Simulation summary

Crystal	Symmetry	Case	Theory	Ionization energy [eV]
Ti2GeO6 (0 0 1) surface	P4_2/mnm, tetragonal	4.4 Å thick film	LDA+U	5.00
SnGeO3	R-3, rhombohedral	two-dimensional structure, N = 2 layers	vdW-DF	5.11
SrPb2Te3 (11-20) surface	P-3m1, trigonal	6.9 Å thick film	DFT-PBEsol	4.17
Ga5PAs2Sb2 (0 1 0) surface	Cm, monoclinic	6.1 Å thick film	DFT-r2SCAN	5.15